Computed values

DFT-r2SCAN run on YAgGa6 (P4/mmm) finished: Y 4d contribution to N(E_F) in states per eV per Y atom = 0.27, Ag 4d contribution to N(E_F) in states per eV per Ag atom = 0.020, Ga 4s contribution to N(E_F) in states per eV per Ga atom = 0.050, Ga 4p contribution to N(E_F) in states per eV per Ga atom = 0.12
DFT-r2SCAN run on cadmium orthoborate (Cd3(BO3)2) (P-1) finished: C24 = -2.1 GPa, C25 = -4.3 GPa, C26 = -6.0 GPa, C34 = -4.4 GPa, C35 = -7.1 GPa, C36 = -8.2 GPa
DFT-r2SCAN run on SrAu6Si (R-3m) finished: unscreened Drude plasma energy = 4.94 eV, smallest principal Drude plasma energy ħω_p = 3.82 eV, −ε_1/ε_2 at 633 nm = 0.20, solar absorptance at zero transmittance = 38 %, VLT (10 nm film) = 22 %, width of the hyperbolic frequency range = 0.00 eV
DFT-r2SCAN run on ordered Sr0.25Ca0.75Mg2 (R3m) finished: V_zz(Sr) = -0.35 ×10²¹ V/m², EFG asymmetry parameter η at the Sr site = 0.00, magnitude of the Sr quadrupole coupling constant = 2.61 MHz, frequency of the uppermost Sr NQR line = 0.435 MHz
r2SCAN+rVV10 run on C7H4BrN3O2 (P21/c) finished: CBM effective mass = 3.10 mₑ
DFT-r2SCAN run on LiRhGa5 (P4/mmm) finished: volume = 16.1 Å3/atom
DFT-r2SCAN run on LaInS3 (P21/m) finished: bulk modulus divided by modulus of rigidity = 2.30, longitudinal sound velocity = 4.78 km/s, shear sound velocity = 2.51 km/s, average speed of sound = 2.81 km/s, θ_Debye = 290 K, minimum lattice thermal conductivity = 0.66 W m-1 K-1
DFT-r2SCAN run on Ta6W5Fe (Immm) finished: plasma energy = 5.02 eV, v_F,rms = 5.56 ×10⁵ m/s, ρ_0 × λ = 11.9 ×10⁻¹⁶ Ω m², minimum unscreened plasma frequency = 4.56 eV, largest principal value of ω_p = 5.66 eV, ρλ along the most favorable axis = 9.57 ×10⁻¹⁶ Ω m²
DFT-r2SCAN run on Co2Ta9S6 (P-62m) finished: rigidity modulus = 63.3 GPa, E-modulus = 165 GPa, negative ratio of transverse to axial strain = 0.30, density = 10.6 g/cm3, bulk modulus = 137 GPa, universal anisotropy = 0.12
DFT-r2SCAN run on CsKPaF6 (P-31c) finished: n-type DOS effective mass = 0.52 mₑ, effective conduction band density of states (300 K) = 9.4e+18 per cm³, separation between the lowest conduction band and the next one of the same spin = 0.20 eV, energy offset to the CBM of the other spin channel = 0.05 eV, hole density-of-states effective mass = 28 mₑ, N_v at 300 K = 3.8e+21 per cm³
r2SCAN+U+rVV10 shifted to the HSE06 gap run on KBiNiBr6 (P312) finished: refractive index for 589 nm light polarised normal to the c axis = 2.11, refractive index n_c at 589 nm = 2.02
DFT-r2SCAN run on Cu4Ge (Imma) finished: interband part of Im ε(ω) at a photon energy of 0.5 eV = 84, interband part of Im ε(ω) at a photon energy of 0.75 eV = 49, interband part of Im ε(ω) at a photon energy of 1 eV = 34, interband part of Im ε(ω) at a photon energy of 1.25 eV = 26, interband part of Im ε(ω) at a photon energy of 1.5 eV = 21, interband part of Im ε(ω) at a photon energy of 2 eV = 15
DFT-r2SCAN run on La4Sn2N (P21/m) finished: calculated band gap with SOC = 0.00 eV
DFT-r2SCAN run on SrMgAg4Ga2 (R-3m) finished: bulk modulus B = 58 GPa
r2SCAN+rVV10 run on C12H18O2S (P-1) finished: formation energy per atom = -0.16 eV/atom
DFT-r2SCAN run on Li3Rh2Ga3 (R3m) finished: occupation n_4d per Rh atom = 8.5, occupied Rh 4d band center relative to the Fermi level = -2.50 eV, occupation n_4s per Ga atom = 1.2, occupied Ga 4s band center relative to the Fermi level = -6.89 eV, occupation n_4p per Ga atom = 2.3, occupied Ga 4p band center relative to the Fermi level = -3.15 eV